Computed values

According to RPBE//r²SCAN+rVV10, the reaction O-H* + O-InMe2* → (O)2InMe* + CH4 (later ligand exchange; following O-H* + InMe3 → O-InMe2* + CH4; the grafted In is bonded to one O and one OH of the surface) on OH-covered bixbyite In$_2$O$_3$(111), bridging OH site density 3.4 per nm² (surface supercell of 1.78 nm²) (remark: not checked against measurements) has a reaction energy to infinitely separated products (best site among those sampled) of -0.15 eV.
At the optB88-vdW//rev-vdW-DF2 level, the reaction CH3CH2I* → CH3CHI* + H* on Ir(111) precovered with 1.9 hfac per nm² (1.61 nm² cell, hfac: hexafluoroacetylacetonate) (remark: not checked against measurements) shows an energy of reaction with all species adsorbed separately of 0.27 eV.
According to r²SCAN+rVV10, the reaction Si-O-H* + SiH3(NiPr2) → Si-O-SiH3* + HNiPr2 (next cycle's ligand exchange; following O-H* + SiCl4 → O-SiCl3* + HCl and then O-SiCl3* + H2O → O-SiCl2(OH)* + HCl and then O-SiCl2(OH)* + H2O → O-SiCl(OH)2* + HCl and then O-SiCl(OH)2* + H2O → O-Si(OH)3* + HCl; the grafted Si is bonded to one O of the surface) on α-cristobalite SiO2(101) with 4.9 single silanols per nm² (1.63 nm² cell) (remark: not checked against measurements; the by-product is still bonded) has a net energy change for adsorption plus surface reaction, starting from separated reactants and excluding product desorption of -0.69 eV and an energy change on desorption of the product molecule (adsorbed → gas) of 0.06 eV.
At the rev-vdW-DF2 level, the reaction SiI3CH3* → CH3* + SiI3* on Si-terminated C49-TiSi2(021) (axes a < c < b) (remark: not checked against measurements; the surface itself rearranges; an adsorbate has partly split) shows an energy of reaction with all species adsorbed separately of -1.27 eV.